First-principles data

Within r2SCAN+rVV10, Pt₂SbTe (space group P6̄m2) is found to have a ρ of 12.52 g/cc, an energy above the lowest-energy combination of other phases of 108 meV/atom, an atomization energy per atom of 4.68 eV per atom and a density of states at the Fermi level of 0.58 per eV per atom.
Within r2SCAN with independent particles and HSE06's gap, at 589 nm, α-tellurium dioxide is found to have a birefringence at 589 nm (if below the direct band gap) of 0.126 and a sub-direct-gap refractive index n(589 nm) of 2.29.
Li2Al (space group Cmcm) was studied in DFT (r2SCAN), where its ρ equals 1.37 g/cc, its energy above the lowest-energy combination of other phases equals -1 meV/atom, its atomization energy per atom equals 2.42 eV per atom and its density of states at the Fermi level equals 0.23 per eV per atom.
Within DFT (r2SCAN), ZnCaGe (space group P6₃/mmc) is found to have a ρ of 4.56 g/cc, an energy above the lowest-energy combination of other phases of -71 meV/atom, an atomization energy per atom of 3.10 eV per atom and a density of states at the Fermi level of 0.10 per eV per atom.
FeBaNaH₇ (space group C222₁) was studied in DFT (r2SCAN), where its high-frequency dielectric constant equals 3.46, its lowest optical phonon frequency at Γ equals 52 cm^-1, its wavenumber of the highest vibrational mode at the Brillouin zone center with TO–LO splitting equals 1991 cm^-1 and its mean polar phonon frequency equals 118 cm^-1.
Experiment gives HgNa (Cmcm) a formation enthalpy of -0.223 eV/atom (298 K). HgNa (space group Fd3̄m) was studied in DFT (r2SCAN), where its ΔH_f equals -0.24 eV per atom.
In experiments on SnS (Pnma), the formation enthalpy is -100 kJ/mol, or -0.5182 eV/atom (298 K). Within DFT (r2SCAN), tin monosulfide (SnS) (space group P6₃/mmc) is found to have a ΔH_f of -0.32 eV per atom.
Cr2NbN3 (space group P-6m2) was studied in DFT (r2SCAN), where its ρ equals 6.95 g/cc, its energy above the lowest-energy combination of other phases equals 15 meV/atom and its atomization energy per atom equals 5.63 eV per atom.
In₃Li₂ (space group P4/mbm) was studied in DFT (r2SCAN), where its magnetic moment per atom equals 0.00 μB per atom.
MgTl₂SiSe₄ (space group P4/nbm) was studied in r2SCAN+rVV10, where its ρ equals 6.10 g/cc, its energy above the lowest-energy combination of other phases equals 36 meV/atom and its atomization energy per atom equals 3.51 eV per atom.
Within DFT (r2SCAN), BaPtH2 (space group P4/mmm) is found to have a volume per atom of 15.3 Å³ per atom.
Within hybrid DFT (HSE06), SnBaTeS (space group P4/nmm) is found to have a calculated VBM–CBM gap of 0.98 eV.